First-principles data

## monoclinic HfO2, O-site Se, charge 0, on the O site with 3 Hf at 2.04 to 2.14 Å, atom: Hf with 6 O at 2.03 to 2.26 Å and 1 Se at 2.65 Å, 2.6 Å from the defect
HSE06 ΔSCF on r2SCAN geometries results
remark: such values missed their lab check, which had only other elements; the frozen core may make Hf's shifts 10 to 20% too large
ΔBE(Hf 4f) vs. defect-free bulk: -0.07 eV

## monoclinic HfO2(001) on amorphous SiO2, Hf atom (bonded to 7 O at 2.04 to 2.43 Å; 2.5 Å from the defect's centre; 0.7 Å into the monoclinic HfO2 from the interface) at interstitial H (charge +1; 0.4 Å into the amorphous SiO2 from the interface) in a stack
r2SCAN ΔSCF on HSE06 geometries results
remark: atoms' shifts narrowly missed their lab check; one small model of the interface; the frozen core made Hf's shifts 21% too large in test molecules
ΔEB(Hf 4f) relative to the average inside defect-free monoclinic HfO2: 0.85 eV

## stack of HfO2 (monoclinic, (010) orientation) between TiN(001) electrodes with its oxygen content raised by 3.7 atoms/nm², Hf atom (bonded to 1 N at 1.99 Å and 5 O at 2.04 to 2.36 Å; bonded to the added N; 3.0 Å into the monoclinic HfO2(010) from the electrode's outer plane) at interstitial N (1.7 Å into the monoclinic HfO2(010) from the electrode's outer plane) in a stack
r2SCAN ΔSCF results
remark: atoms' shifts narrowly missed their lab check; one small model of the interface; includes a wider rearrangement of the stack; the frozen core made Hf's shifts 21% too large in test molecules
Hf 4f chemical shift relative to the same atom in the absence of the defect: -1.05 eV

## (100)-oriented orthorhombic Hf0.5Zr0.5O2 on amorphous SiO2, Hf atom (bonded to 7 O at 2.09 to 2.21 Å and 1 H at 2.46 Å; bonded to the added H; 4.0 Å into the orthorhombic Hf0.5Zr0.5O2 from the interface) at interstitial H (charge -1; 3.4 Å into the orthorhombic Hf0.5Zr0.5O2 from the interface) in a stack
PBEsol ΔSCF on HSE06 geometries results
remark: atoms' shifts narrowly missed their lab check; one small model of the interface; the alloy is an ordered stand-in; the frozen core made Hf's shifts 21% too large in test molecules
Hf 4f chemical shift relative to the same atom in the absence of the defect: -0.22 eV
Hf 4f binding-energy shift excluding final-state screening, vs. the same atom with no defect: -0.17 eV
contribution of final-state screening to the hafnium 4f XPS shift compared with the same atom without the defect: -0.05 eV